Simulation summary

GGA-PBEsol predicts that NbN on nitride planes Al·Al·Al·Al·Ga·Al·Al·Ga·Al·Al on GaN at −2.4% strain, In in channel plane 2 (remark: planes in order from the GaN) has a sheet carrier density ns of 16.6 10¹²/cm², a barrier height (mean) of 1.57 eV, a smallest buckling of any nitride plane of 0.60 Å, a two-dimensional electron gas (2DEG) depth of 3.63 Å and an energy splitting between quantized subbands of 1.06 eV.
PBE predicts that the TiC/AlN/GaN heterostructure at −2.4% strain with 12 monolayers of AlN and In in atomic layer 3 of the channel (remark: planes in order from the GaN) has a sheet carrier density ns of 14.3 10¹²/cm², a barrier height (mean) of 2.43 eV, a smallest buckling of any nitride plane of 0.61 Å, a two-dimensional electron gas (2DEG) depth of 6.01 Å and an energy splitting between quantized subbands of 1.15 eV.